First-principles data

Crystal  Case  Functional  Remark  Principal ¹²¹Sb hyperfine value (smallest in size) [MHz]  Principal ¹²¹Sb hyperfine value (middle in size) [MHz]  Principal ¹²¹Sb hyperfine value (largest in size) [MHz]
tetragonal rutile O2Sn  (Sb_Sn + In_Sn) complex, charge +1, spin 1/2, about Cs symmetry, nucleus: Sb with 6 O at 1.96 to 2.01 Å, part of the defect, 5.08 Å from the atom with the most spin  HSE06  the isotropic part lacks core polarization  0.13  -0.25  -0.34